DFT results

* Rb2BrF7 (C2/c): r2SCAN ΔE(VB1–VB2) 0.00 eV
* HgBeSe2 (Pna2_1, orthorhombic): r2SCAN ΔE(VB1–VB2) 0.00 eV
* KV3O8 (P2_1/m, monoclinic): r2SCAN ΔE(VB1–VB2) 0.00 eV
* Na3Tb2ScTe6 (C2/m, monoclinic): r2SCAN+rVV10 ΔE(VB1–VB2) 0.00 eV
* La2TiS5 (Pnma, orthorhombic): r2SCAN ΔE(VB1–VB2) 0.20 eV
* CH2ClHgN5 (P2_1/c, monoclinic): r2SCAN+rVV10 ΔE(VB1–VB2) 0.00 eV
* RbZnBe3F9 (P-6c2, hexagonal): r2SCAN ΔE(VB1–VB2) 0.00 eV
* C10H8Cu2N8 (P2_1/c, monoclinic): r2SCAN+rVV10 ΔE(VB1–VB2) 0.00 eV
* C10H10ClNO3 (P-1, triclinic): r2SCAN+rVV10 ΔE(VB1–VB2) 0.01 eV
* KRhSeS (R3m): r2SCAN ΔE(VB1–VB2) 0.27 eV
* RbAuThTe3 (Cmcm, orthorhombic): r2SCAN+rVV10 ΔE(VB1–VB2) 0.31 eV
* NaTlSn2F6 (R3): r2SCAN+rVV10 ΔE(VB1–VB2) 0.79 eV